Calculated properties

Q: What does HSE06-D3(BJ)//r2SCAN+rVV10 give for the reaction Hf(NMe2)4 → HfC8H24N4(H)* (in which the surface's O-H bond parts, with what it took from the surface in brackets; Hf(NMe2)4 = tetrakis(dimethylamido)hafnium) at a full inhibitor layer of phenylphosphonic acid (bound by PhPO3H2 + OH* → PC6H5O3* + H* + H2O; 3.3 per nm²), less one molecule per cell, on amorphous HfO2 with 6.7 OH per 100 Å² of surface (1.19 nm² supercell) (remark: not checked against measurements; one patch of a glass that a learned potential made)?
A: The E(adsorbed products) − E(separated reactants) is -1.22 eV.